First-principles data

Formula, Symmetry, Case, Method, Result
RuTiK2O6, "Fm-3m, no. 225", "neutral Ru-on-Ti antisite (Ru_Ti), relative to the pure elements, supercell of 40 atoms", PET-MAD-S 1.6 (machine-learned potential), defect formation enthalpy ΔHf 7.0 eV
Ti3Ir, Immm, "neutral Ti-on-Ir antisite, 36-atom cell", BLYP, density of electronic states g(E) within roughly 0.4 eV on either side of the Fermi level 1.167 states/eV per atom
(10-10) Ni2CoRu surface, "R-3m, no. 166", 4.4 Å slab, PBEsol+DMFT, maximum dynamically screened moment of a d shell in the paramagnetic state 1.498 Bohr magnetons; largest instantaneous d-shell magnetic moment 1.831 Bohr magnetons; quasiparticle mass renormalisation 2.813
Ba3SeF3, R-3, "As substituting for Se, 1 in 4", HSE06, computed largest gap near EF 0.597 eV; computed E_LUMO − E_HOMO 0.108 eV; net spin magnetisation per cell 1 Bohr magnetons; largest single-site spin moment (m_max) 0.013 Bohr magnetons